{"formula": "V9S8", "sg": "#1", "case": "neutral vanadium vacancy (site 9 of 9), 34-atom cell", "xc": "LDA", "remark": "doubtful: the average over energy may be far from the value at the Fermi level itself, and can even change the other way", "density of states N(E) averaged over approximately EF ± 0.4 eV [states/eV per atom]": 0.688}
{"formula": "ordered ScP0.5As0.5", "sg": "#166", "case": "Se replacing P, 1 in 13", "xc": "PBEsol", "remark": "doubtful", "substitutional energy [eV]": -0.9}
{"formula": "chalcopyrite cadmium germanium arsenide", "case": "In replacing Ge, 1 in 8", "xc": "r2SCAN", "lattice constant a [Å]": 5.972, "c [Å]": 11.49, "avg. dopant–NN distance (4 neighbors) [Å]": 2.611, "ΔV/V (per-atom volumes) [%]": 1.421}
{"formula": "IrO2 (iridium oxide)", "sg": "#205", "xc": "MVS", "density of states N(E) averaged over approximately EF ± 0.4 eV [states/eV per atom]": 0.617}
{"formula": "Zr4Co7Ge6", "sg": "Im-3m", "case": "Sr substituting for Zr, 1 in 8", "xc": "PET-OMat-S (machine-learned potential)", "substitutional energy [eV]": 2.5}
{"formula": "YPd5Te", "sg": "#123", "case": "neutral interstitial Y, 28-atom cell", "xc": "HSE06", "density of states N(E) averaged over approximately EF ± 0.4 eV [states/eV per atom]": 0.253}
{"formula": "SrGa2S4 (strontium thiogallate)", "sg": "#97", "xc": "HSE06", "incompressibility [GPa]": 35}
{"formula": "HfNbN2", "sg": "#187", "case": "P replacing N (next to 3 Hf and 3 Nb), 1 in 24", "xc": "PBEsol", "density of states N(E) averaged over approximately EF ± 0.4 eV [states/eV per atom]": 0.307}
{"formula": "Ti6ZnAs2(10-10) slab", "sg": "#189", "case": "5.9 Å film", "xc": "PBEsol", "specific surface energy [J/m^2]": 2.2}
{"formula": "Cu2MnSiS4", "sg": "#31", "case": "Sb replacing S (site 2 of 3), 1 in 16", "xc": "r2SCAN", "substitutional energy [eV]": 2.8}
{"formula": "Ti2MoWGe4Si4", "sg": "#21", "xc": "LDA", "remark": "doubtful: it includes the strain energy of another functional's geometry", "energy of mixing ΔE_mix (reference states: TiWGe2Si2 and TiMoGe2Si2, both in space group F222) [meV atom⁻¹]": -0.356}
{"formula": "CrNi2(001) slab", "sg": "#139", "case": "16.0 Å film", "xc": "r2SCAN", "specific surface energy [J/m^2]": 2.5}